[r²SCAN+rVV10] gallium(III) sulfide (Ga2S3) (Cmc21, orthorhombic): density = 3.69 g/cm³, energy above competing phases = 41 meV/atom, cohesive energy = 3.83 eV/atom; vs experiment: Ga2S3 (Cc): cohesive energy 3.92 eV per atom (heats of formation); Ga2S3 (hexagonal): density 3.7 g/cm³
[r2SCAN] CuSmO2 (R-3m, rhombohedral): density = 6.18 g/cm³, energy above competing phases = 34 meV/atom
[r2SCAN] YLiSeCl2 (Cmcm, orthorhombic): density = 3.70 g/cm³, energy above competing phases = 118 meV/atom, cohesive energy = 4.31 eV/atom
[r²SCAN+rVV10] CaBa2Br3Cl3 (P-62m, hexagonal): density = 4.24 g/cm³, energy above competing phases = 82 meV/atom, cohesive energy = 4.33 eV/atom
[r²SCAN+rVV10] Ca3PtO4 (C2/m): density = 5.92 g/cm³, energy above competing phases = 105 meV/atom, cohesive energy = 5.55 eV/atom
[rev-vdW-DF2] orthorhombic mercuric oxide: density = 10.61 g/cm³; vs experiment: density 11.209 g/cm³ (montroydite, X-ray density)
[r²SCAN+rVV10] titanium tritelluride (TiTe3) (P21/m, monoclinic), spin polarisation off: density = 6.56 g/cm³, cohesive energy = 3.69 eV/atom, states at Fermi level = 0.338 per eV per atom
[r²SCAN+rVV10] CuBaTe2 (P4/nmm, tetragonal): density = 6.24 g/cm³, cohesive energy = 3.92 eV/atom, states at Fermi level = 0.184 per eV per atom